Within PBEsol ΔSCF on r²SCAN geometries, Y replacing Ga in ZnGaInO4 (P2/m, #10) (Ga and Zn ordered in rows, charge 0, atom: Ga with 5 O at 1.86 to 2.20 Å, 4.6 Å from the defect) (remark: such values missed their lab check, which had only other elements) is found to have a Ga 2p core-level shift relative to the perfect crystal of -0.08 eV.
Within PBEsol ΔSCF on r²SCAN geometries, a gallium–oxygen divacancy in beta-Ga2O3 (charge -1, on the Ga site with 4 O at 1.84 to 1.87 Å, the Ga site with 4 O at 1.84 to 1.87 Å, the O site with 3 Ga at 1.84 to 1.94 Å and the Ga site with 4 O at 1.84 to 1.87 Å, atom: Ga with 6 O at 1.93 to 2.03 Å, part of the defect) (remark: such values missed their lab check, which had only other elements) is found to have a Ga 2p XPS chemical shift vs. the mean of all gallium sites in the defect-free crystal of -0.62 eV.